Simulation summary

| Crystal | Symmetry | Theory | Mixing enthalpy with respect to Cm PbCdSnTe<sub>3</sub> and Cm PbCdSnSe<sub>3</sub> [meV per atom] |
|---|---|---|---|
| PbCdSnTeSe<sub>2</sub> | Cm | DFT (PBEsol) | 8.472 |